compound; space group; functional; remark; result
orthorhombic CaVO3; Pnma, no. 62; r²SCAN+U+rVV10; -; "maximum local moment m_max 0.75 μ_B; μ_0M_s 0.00 T; magnetic energy difference ΔE = E_other − EFM (lowest-energy other order) -35 meV per magnetic atom"
tetragonal Mn2Fe7Pt3Si8; P4/mmm, no. 123; GGA-PBE; -; "maximum local moment m_max 3.43 μ_B; μ_0M_s 0.00 T; modulus of the electron spin polarization P(EF) 0.0 %; magnetic energy difference ΔE = E_other − EFM (lowest-energy other order) -331 meV per magnetic atom"
SrFe2P2; I4/mmm; r²SCAN; -; "maximum local moment m_max 2.43 μ_B; μ_0M_s 0.00 T; modulus of the electron spin polarization P(EF) 0.0 %; magnetic energy difference ΔE = E_other − EFM (lowest-energy other order) -168.6 meV per magnetic atom"
cubic YCu6O8Cl; Fm-3m, no. 225; r²SCAN; the magnetic order is undecided; "maximum local moment m_max 0.46 μ_B; modulus of the electron spin polarization P(EF) 94 %"